{"formula": "HfNb6Mo2", "sg": "C2/m, no. 12", "xc": "DFT-r2SCAN", "average volume per atom [Å3/atom]": 17.8}
{"formula": "Sc2Rh5CuB2", "sg": "P4/mbm", "case": "C substituting for B, 1 in 8", "xc": "DFT-r2SCAN", "cell parameter a [angstrom]": 9.200, "cell parameter along the c axis [angstrom]": 3.052, "average of the 6 shortest interatomic distances from the doping site [angstrom]": 2.164, "atomic volume change ΔΩ/Ω0 [%]": -0.194}
{"formula": "Ga4BAs3Sb2", "sg": "R3m", "case": "neutral As vacancy (site 1 of 3), 40-atom cell", "xc": "Hartree-Fock", "remark": "doubtful", "total spin magnetic moment of the cell [μ_B]": 0.500, "maximum local spin moment [μ_B]": 0.268}
{"formula": "Ag2HgGeSe4", "sg": "I-42m, no. 121", "case": "(100) face, 11.8 Å film", "xc": "HISS+SOC", "calculated lowest direct bandgap [eV]": 1.895}
{"formula": "MnFe3", "sg": "P4/mmm, no. 123", "xc": "DFT-PBEsol", "magnetic moment per atom [μ_B/atom]": 1.79}
{"formula": "Ti2NbRu3", "sg": "P4/mmm", "case": "(101) surface, 8.7 Å film", "xc": "DFT-r2SCAN", "density of states N(E) averaged over approximately EF ± 0.2 eV [states/eV per atom]": 0.645}
{"formula": "Mg4La2PdAu", "sg": "Amm2", "case": "Ni substituting for Au, 1 in 4", "xc": "AM05", "density of states N(E) averaged over approximately EF ± 0.4 eV [states/eV per atom]": 0.618}
{"formula": "YZn2Ga2", "sg": "P4/nmm, no. 129", "case": "(100) face, 8.1 Å film", "xc": "HSE12s", "density of states N(E) averaged over approximately EF ± 0.2 eV [states/eV per atom]": 0.370}
{"formula": "Sr3Cu2O7", "sg": "I4/mmm, no. 139", "case": "Ba atom occupying a Sr lattice site (9-fold site), 1 in 12", "xc": "DFT-r2SCAN", "substitutional energy [eV]": 0.47}
{"formula": "Ag3PTe4", "sg": "Pmn21, no. 31", "case": "(100) face, 17.3 Å film", "xc": "DFT-r2SCAN", "calculated band gap Eg [eV]": 0.76}
{"formula": "ordered GaP0.5As0.25Sb0.25", "sg": "P2221, no. 17", "case": "Si atom occupying an As lattice site, 1 in 4", "xc": "r²SCAN+D3(BJ)", "calculated largest energy gap near the Fermi level [eV]": 0.859, "calculated gap between the highest occupied and lowest unoccupied levels [eV]": 0.000}
{"formula": "Sr3NBi", "sg": "P63/mmc", "xc": "MACE-MPA-0+D3(BJ) (machine-learned potential)", "average volume per atom [Å3/atom]": 28.7}
{"formula": "ordered Cd0.8Hg0.2S0.8Se0.2", "sg": "R3m, no. 160", "case": "(11-20) face, 4.2 Å film", "xc": "r²SCAN+D3(BJ)", "surface energy σ [J/m²]": 0.44}
{"formula": "Mg4Pd5Bi4", "sg": "R3m", "case": "neutral Bi vacancy (site 4 of 4), 52-atom cell", "xc": "DFT-r2SCAN", "density of states N(E) averaged over approximately EF ± 0.4 eV [states/eV per atom]": 0.343}
{"formula": "CsVCl6", "sg": "C2/m", "xc": "DFT-PBEsol", "remark": "doubtful", "me* [m₀]": 2.01}
{"formula": "D019 WCo3", "case": "Li atom occupying a Co lattice site, 1 in 18", "xc": "DFT-PBEsol", "density of states N(E) averaged over approximately EF ± 0.4 eV [states/eV per atom]": 0.805, "spin polarisation of the electronic states near the Fermi level [%]": -3.80, "total spin magnetic moment of the cell [μ_B]": 2.671, "maximum local spin moment [μ_B]": 0.354}
{"formula": "Ag2Cu3Al8", "sg": "Cmmm, no. 65", "case": "(110) face, 6.8 Å film", "xc": "DFT-r2SCAN", "mean nearest-neighbour (NN) spacing [angstrom]": 2.490, "film thickness measured between the outermost atomic centers [angstrom]": 5.120, "shortest interatomic distance [angstrom]": 2.416}
{"formula": "BaPd4B", "sg": "Pnma, no. 62", "case": "Pt atom occupying a Pd lattice site (11-fold site), 1 in 16", "xc": "DFT-PBEsol", "density of states N(E) averaged over approximately EF ± 0.4 eV [states/eV per atom]": 0.294}
{"formula": "Zr2TiC2", "sg": "C2/m, no. 12", "case": "neutral C vacancy defect (next to 1 Ti and 5 Zr), 30-atom cell, from the pure elements", "xc": "SevenNet-l3i5 (machine-learned potential)", "formation energy [eV]": 1.91}
{"formula": "Sn4Si4C5Ge3", "sg": "P1", "case": "Fe substituting for Si (site 2 of 4), 1 in 8", "xc": "DFT-PBEsol", "density of states N(E) averaged over approximately EF ± 0.4 eV [states/eV per atom]": 0.196, "spin polarisation of the electronic states near the Fermi level [%]": -34.28, "maximum local spin moment [μ_B]": 1.308}
{"formula": "NiAu4Cu2", "sg": "I4/mmm", "case": "neutral Au-on-Ni antisite, 28-atom cell", "xc": "DFT-HSE06", "density of states N(E) averaged over approximately EF ± 0.4 eV [states/eV per atom]": 0.268}
{"formula": "Pd4Ag3", "sg": "C2/m, no. 12", "xc": "DFT-r2SCAN", "average volume per atom [Å3/atom]": 15.9}
{"formula": "ordered Ga0.625Al0.375Sb", "sg": "Cm, no. 8", "case": "neutral Sb vacancy defect (site 7 of 8), 48-atom cell, from the pure elements", "xc": "r²SCAN+D4", "remark": "doubtful: it includes the strain energy of another functional's geometry", "formation energy [eV]": 3.46}
{"formula": "HfCrN", "sg": "P4/nmm, no. 129", "case": "(100) face, 6.2 Å film", "xc": "DFT-r2SCAN", "remark": "doubtful", "magnetic moment per atom [μ_B/atom]": 0.05}